Calculated properties

At the r²SCAN level, AlBeMnMo2Nb2Si in Ima2, orthorhombic shows a heat of formation of -0.32 eV atom⁻¹.

According to r²SCAN, TaZr4RbO2N4 in P-6m2, hexagonal has a heat of formation of -2.02 eV atom⁻¹.